First-principles data

Crystal	Space group	Theory	Remark	Electronic DOS in a window of about ±0.4 eV centered on the Fermi energy [states/eV per atom]
Cu3LaBa2O6	#123	vdW-DF2	doubtful	0.292
Ga3In3TeSe5	#6	TPSS	-	0.387